Computed values

[PET-OMat-S (machine-learned potential)] Y2Lu5GaN8 (space group #123): lowest zone-center optical phonon frequency (negative if imaginary) = -197.9 1/cm
[PBEsol] HfZrNb2O8 (space group #6), +1.5% uniaxial strain along [001], other dimensions held: avg. NN distance r_NN = 2.073 Å, shortest bond length from Nb to its first coordination sphere = 2.043 Å, longest Nb–X distance (X = first-shell neighbor) = 2.201 Å
[PBE] MoNbAl4 (space group #3): D(E) averaged from about 0.4 eV below to about 0.4 eV above E_F = 0.765 states/eV per atom
[PBEsol] KAsSiO (space group #160): theoretical min. direct gap = 0.545 eV
[HSE06@PBE] Ga3PAsSb (space group #44), +1.2% uniaxial strain along [001]: theoretical VBM–CBM gap = 1.0 eV
[SevenNet-l3i5 (machine-learned potential)] Ge3P4 (space group P31c): volume per atom = 22 Å^3/atom
[HSE06] MoO3, sheet, +0.8% biaxial strain in its plane: theoretical VBM–CBM gap = 3.3 eV
[optB88-vdW] Ti2Ta3Nb3C4 (space group #156), -0.5% uniaxial strain along [0001]: volume per atom = 14 Å^3/atom